| formula | symmetry | method | remark | enthalpy of formation [eV per atom] |
|---|---|---|---|---|
| Ta$_3$W$_5$N$_8$ | C2/m | PBEsol | - | -0.68 |
| Ag$_2$ZnPbTe$_4$ | I$\bar{4}$2m | PBEsol | - | -0.10 |
| TaWNiCu | Pmmm | LDA | doubtful: it includes the strain energy of another functional's geometry | 0.08 |
| NbPt$_2$S$_2$Se$_4$ | P3m1 | HSE06 | doubtful: it includes the strain energy of another functional's geometry | -0.62 |
| InAlPSb | R3m | r2SCAN+SOC | doubtful: it includes the strain energy of another functional's geometry | -0.29 |
| Ta$_3$Pb | P4/mmm | GAM | - | 0.32 |
| Sr2Ca2Mg2P2BiSb | Cm | HSE06 | - | -1.08 |
| ordered In$_{0.25}$Ga$_{0.75}$P$_{0.5}$Sb$_{0.5}$ | Amm2 | LDA | - | -0.15 |
| MoTa$_2$NbC$_4$ | P4/mmm | mBEEF | - | -0.37 |
| YHfSb | P4/nmm | vdW-DF3-opt1 | - | -0.79 |
| ordered RbMg$_{0.5}$Cd$_{0.5}$F$_3$ | Fm$\bar{3}$m | PBEsol | - | -2.86 |
| LaN$_2$ | C2/c | r2SCAN+SOC | - | -1.05 |
| RbLuIn$_2$I$_6$ | R3 | PBEsol | - | -1.16 |
| SrCaAuP | F$\bar{4}$3m | MACE-MPA-0 (machine-learned potential) | - | -0.89 |
| Na$_2$SnTeO$_6$ | R3 | r2SCAN+D3(BJ) | doubtful: it includes the strain energy of another functional's geometry | -1.73 |
| ordered Cd$_{0.5}$Hg$_{0.5}$InF$_5$ | P$\bar{1}$ | HSE06 | doubtful: it includes the strain energy of another functional's geometry | -2.28 |
| ordered TiS$_{1.25}$Te$_{0.75}$ | P3m1 | optB88-vdW | doubtful: it includes the strain energy of another functional's geometry | -1.19 |
| Hg5S3Te2 | Imm2 | PET-OMat-S (machine-learned potential) | - | -0.12 |
| NbSi | P2$_1$3 | r2SCAN+rVV10 | doubtful: it includes the strain energy of another functional's geometry | -0.48 |
| CdZn$_5$Se$_6$ | R3m | vdW-DF2 | - | -0.72 |
| MnCoNi$_{10}$ | C2/m | PBEsol | - | -0.03 |
| ZrTi$_4$HfN$_6$ | P3m1 | HSE06 | - | -1.78 |
| RbSc$_2$Br$_7$ | Cmmm | PET-MAD-S 1.6 (machine-learned potential) | - | -2.00 |
| NaAlS$_2$ | R$\bar{3}$m | vdW-DF2 | - | -1.16 |
| ordered Mg$_{0.25}$Cd$_{0.75}$Te$_{0.75}$Se$_{0.25}$ | R3m | PET-OMAD-S (machine-learned potential) | - | -0.54 |
| Ti$_2$Ni$_3$ | C2/m | LDA | doubtful: it includes the strain energy of another functional's geometry | -0.39 |
| Rb2YScS4 | P-3m1 | PBEsol | - | -1.85 |
| La$_2$PdCuGe$_2$ | P$\bar{6}$m2 | SevenNet-0 (machine-learned potential) | - | -0.83 |
| BaCa$_2$Ag | P4/mmm | LDA | - | -0.12 |
| PtNiCu$_2$Al$_4$ | Pmmm | BEEF-vdW | - | -0.50 |
| La$_2$CuZnSi$_2$ | P$\bar{6}$m2 | PBEsol | - | -0.63 |
| GaB$_3$N$_3$P | R3m | HSE06 | - | -0.45 |